| compound | method | R_Ti–N (reacting bond in reactant 1) [Å] | MBO of the reacting Ti–N bond in reactant 1 | Hirshfeld atomic charge on titanium in reactant 1 [e] | B–Cl bond length (reacting bond, second reactant) [Å] | MBO of the reacting B–Cl bond in reactant 2 | Hirshfeld (stockholder) charge of boron in the second reactant [e] |
|---|---|---|---|---|---|---|---|
| gas-phase metathesis reaction between Ti(N(CH3)2)4 and BCl3 yielding Ti(N(CH3)2)3Cl plus BCl2N(CH3)2 | ωB97X-D3(BJ) | 1.90 | 0.96 | 0.51 | 1.74 | 1.33 | 0.16 |